Calculated properties

We ran LDA on ZnSiSb2 (space group P3m1) (+1.2% uniaxial strain along [0001]) and found that its V/N is 27 Å^3/atom.

When NbW2MoS8 (space group Pmm2) (+1% biaxial strain in the (010) plane) is calculated with LDA, the density of electronic states g(E) within roughly 0.4 eV on either side of the Fermi level is 0.226 states/eV per atom.

We ran rev-vdW-DF2 on β-SiBr<sub>4</sub> ([001] axis strained by +1.5%, remaining dimensions unchanged) and found that its hole conductivity effective mass (directional harmonic mean) is 2.418 m₀, its E<sub>strained</sub> − E<sub>unstrained</sub> is -0.071 meV/atom and its σ (uniaxial, tension positive) is 0.189 GPa.

We ran PBEsol on In<sub>2</sub>EuSi<sub>2</sub> (space group No. 99) (under uniaxial strain of -1.2% in the [001] direction) and found that its mean lateral strain ε<sub>lat</sub> is 0.304 %.

We ran PBEsol on Ni<sub>3</sub>FeMn<sub>2</sub> (space group No. 47) (+6.75% [010]/[100] shear strain) and found that its net magnetization is 1.9 μB per atom.

We ran PBE+D3(BJ) on zinc-blende AlAs and found that its calculated band gap E<sub>g</sub> is 1.4 eV. As measured, AlAs (F-43m) has a band gap of 2.17 eV (298 K).

When Ta<sub>2</sub>ScLuO<sub>8</sub> (space group No. 8) is calculated with SevenNet-0 (machine-learned potential), the ΔH<sub>f</sub> is -3.2 eV/atom.

We ran SevenNet-l3i5+D3(BJ) (machine-learned potential) on ordered PbBr<sub>0.5</sub>I<sub>1.5</sub> (space group No. 156) and found that its bulk modulus is 13 GPa.

We ran PET-OMat-S (machine-learned potential) on Au<sub>4</sub>Ni (space group No. 229) (remark: without LO-TO splitting) and found that its highest-frequency Γ mode without LO–TO splitting is 261 1/cm.

We ran LDA (VWN) on TaCo (space group P-6m2) and found that its net magnetization is 0.3 μB per atom.

We ran MACE-MPA-0 (machine-learned potential) on Nb<sub>2</sub>Hg (space group No. 194) and found that its bulk modulus is 161 GPa.

We ran vdW-DF on SrAs2O6 (space group P-31m) and found that its V/N is 14 Å^3/atom.

When HfMoCo4 (space group F-43m) (on the lattice of TiMoCo4) is calculated with PBE+rVV10L, the density of electronic states g(E) within roughly 0.2 eV on either side of the Fermi level is 1.498 states/eV per atom.

We ran HSE06@PBE on SnZnCdO<sub>4</sub> (space group No. 26) (external pressure of 4 GPa) and found that its calculated smallest direct gap is 2.281 eV.

When ordered Cd<sub>0.8</sub>Zn<sub>0.2</sub>S<sub>0.6</sub>Se<sub>0.4</sub> (space group No. 160) (biaxial ε<sub>∥</sub> = +2.4%, (0001) plane) is calculated with PBEsol, the calculated band gap E<sub>g</sub> is 0.6 eV.

We ran PBEsol on Sn<sub>2</sub>NiCu<sub>4</sub>Ag (space group No. 6) (biaxial ε<sub>∥</sub> = +0.8%, (010) plane) and found that its density of electronic states g(E) within roughly 0.2 eV on either side of the Fermi level is 0.344 states/eV per atom, its E<sub>strained</sub> − E<sub>unstrained</sub> is 0.692 meV/atom and its direction-averaged in-plane stress σ<sub>ip</sub> (positive for tension) is 1.230 GPa.